Simulation summary

ThCr2Si2-type Co₂PrSi₂ was studied in DFT-r2SCAN, where its Im ε$_{inter}$ at ħω = 3 eV equals 10 and its Im ε$_{inter}$ at ħω = 5 eV equals 8.7. Within DFT-r2SCAN, ZrPt$_{5}$Ga in P4/mmm is found to have an Im ε$_{inter}$ at ħω = 0.5 eV of 4.8, an Im ε$_{inter}$ at ħω = 0.75 eV of 8.7, an Im ε$_{inter}$ at ħω = 1 eV of 13, an Im ε$_{inter}$ at ħω = 1.25 eV of 15, an Im ε$_{inter}$ at ħω = 1.5 eV of 16 and an Im ε$_{inter}$ at ħω = 2 eV of 39. Within DFT-r2SCAN, Sn$_{5}$Bi in P6/mmm is found to have an Im ε$_{inter}$ at ħω = 3 eV of 5.6 and an Im ε$_{inter}$ at ħω = 5 eV of 3.9. La$_{3}$NiPt$_{3}$ in Imm2 was studied in DFT-r2SCAN, where its Im ε$_{inter}$ at ħω = 0.5 eV equals 53, its Im ε$_{inter}$ at ħω = 0.75 eV equals 40, its Im ε$_{inter}$ at ħω = 1 eV equals 22, its Im ε$_{inter}$ at ħω = 1.25 eV equals 18, its Im ε$_{inter}$ at ħω = 1.5 eV equals 20 and its Im ε$_{inter}$ at ħω = 2 eV equals 17. Mn$_{2}$FeCo$_{2}$IrAl$_{2}$ in P$\bar{4}$m2 was studied in DFT-r2SCAN, where its Im ε$_{inter}$ at ħω = 3 eV equals 21 and its Im ε$_{inter}$ at ħω = 5 eV equals 7.5. Within DFT-r2SCAN, Ba$_{2}$Ag$_{4}$Zn$_{3}$In in P$\bar{4}$m2 is found to have an Im ε$_{inter}$ at ħω = 3 eV of 3.8 and an Im ε$_{inter}$ at ħω = 5 eV of 4.0. Ta$_{10}$Ga$_{6}$B in P$\bar{3}$1m was studied in DFT-r2SCAN, where its Im ε$_{inter}$ at ħω = 3 eV equals 16 and its Im ε$_{inter}$ at ħω = 5 eV equals 11. Hf$_{2}$Ni$_{2}$Ir$_{4}$B in I4/mmm was studied in DFT-r2SCAN, where its Im ε$_{inter}$ at ħω = 3 eV equals 23 and its Im ε$_{inter}$ at ħω = 5 eV equals 12.